Computed values

r²SCAN run on LiAu3Ga3 (R3m), (01-12) surface finished: surface energy σ = 0.55 J m-2
r²SCAN run on tetragonal P2 S8 Zn3(210) surface (P-4n2) (remark: may be polar) finished: surface energy σ = 0.42 J m-2